DFT results

In4GaYN6 [P3] by SevenNet-l3i5+D3(BJ) (machine-learned potential) -> C<sub>44</sub> 46.54 GPa, Poisson's ratio (Voigt–Reuss–Hill average) 0.342, v<sub>L</sub> (polycrystal) 5.566 km/s, polycrystalline transverse sound velocity 2.728 km/s, Debye characteristic temperature from elastic data 367.6 K
BaAg<sub>2</sub>Sn<sub>3</sub> [P6/mmm] by SevenNet-l3i5 (machine-learned potential) -> C<sub>44</sub> 5.44 GPa, Poisson's ratio (Voigt–Reuss–Hill average) 0.423, v<sub>L</sub> (polycrystal) 2.901 km/s, polycrystalline transverse sound velocity 1.062 km/s, Debye characteristic temperature from elastic data 118.2 K
LaMgBi<sub>2</sub> [I4/mmm] by PBEsol -> C<sub>44</sub> 27.29 GPa, Poisson's ratio (Voigt–Reuss–Hill average) 0.276, v<sub>L</sub> (polycrystal) 3.098 km/s, polycrystalline transverse sound velocity 1.723 km/s, Debye characteristic temperature from elastic data 185.8 K
Ga<sub>4</sub>GeSb<sub>2</sub>Se [I-42m] by PET-MAD-S 1.6 (machine-learned potential) -> C<sub>44</sub> 37.53 GPa, Poisson's ratio (Voigt–Reuss–Hill average) 0.260, v<sub>L</sub> (polycrystal) 4.143 km/s, polycrystalline transverse sound velocity 2.358 km/s, Debye characteristic temperature from elastic data 262.1 K
ScRh2CuB [P4/mmm] by PET-OMat-S (machine-learned potential) -> C<sub>44</sub> 14.10 GPa, Poisson's ratio (Voigt–Reuss–Hill average) 0.364
Ta<sub>4</sub>Ti<sub>3</sub> [P6/mmm] by PET-MAD-S 1.6 (machine-learned potential) (remark: doubtful: the cell is unstable against strain in DFT) -> C<sub>44</sub> 4.68 GPa, Poisson's ratio (Voigt–Reuss–Hill average) 0.414, v<sub>L</sub> (polycrystal) 3.851 km/s, polycrystalline transverse sound velocity 1.476 km/s, Debye characteristic temperature from elastic data 191.3 K
Nb<sub>2</sub>TaVSn<sub>4</sub>Sb<sub>4</sub> [I4mm] by PET-OMat-S (machine-learned potential) -> C<sub>44</sub> 64.69 GPa, Poisson's ratio (Voigt–Reuss–Hill average) 0.257, v<sub>L</sub> (polycrystal) 4.519 km/s, polycrystalline transverse sound velocity 2.584 km/s, Debye characteristic temperature from elastic data 305.3 K
In<sub>3</sub>GaAsSb<sub>3</sub> [R3m] by PET-OMat-S (machine-learned potential) -> C<sub>44</sub> 17.18 GPa, Poisson's ratio (Voigt–Reuss–Hill average) 0.287, calculated Vickers hardness (empirical relation) 2.945 GPa, v<sub>L</sub> (polycrystal) 3.494 km/s, polycrystalline transverse sound velocity 1.911 km/s, Debye characteristic temperature from elastic data 197.4 K
Nb<sub>2</sub>Co<sub>2</sub>GaBi [I-42d] by MACE-MPA-0 (machine-learned potential) -> C<sub>44</sub> 68.60 GPa, Poisson's ratio (Voigt–Reuss–Hill average) 0.317, v<sub>L</sub> (polycrystal) 5.380 km/s, polycrystalline transverse sound velocity 2.786 km/s, Debye characteristic temperature from elastic data 359.1 K
Pb<sub>3</sub>TaHf<sub>2</sub>O<sub>9</sub> [P-3m1] by MACE-MPA-0 (machine-learned potential) -> C<sub>44</sub> 83.08 GPa, Poisson's ratio (Voigt–Reuss–Hill average) 0.334, v<sub>L</sub> (polycrystal) 4.909 km/s, polycrystalline transverse sound velocity 2.453 km/s, Debye characteristic temperature from elastic data 338.6 K
Rh<sub>2</sub>Pd<sub>3</sub> [R-3m] by PET-OMat-S (machine-learned potential) -> C<sub>44</sub> 53.92 GPa, Poisson's ratio (Voigt–Reuss–Hill average) 0.334, v<sub>L</sub> (polycrystal) 4.827 km/s, polycrystalline transverse sound velocity 2.410 km/s, Debye characteristic temperature from elastic data 328.1 K
SrAuAs [P6<sub>3</sub>/mmc], in the SrAuP lattice by PET-OMat-S (machine-learned potential) -> C<sub>44</sub> 31.24 GPa, Poisson's ratio (Voigt–Reuss–Hill average) 0.294, v<sub>L</sub> (polycrystal) 3.857 km/s, polycrystalline transverse sound velocity 2.085 km/s, Debye characteristic temperature from elastic data 241.4 K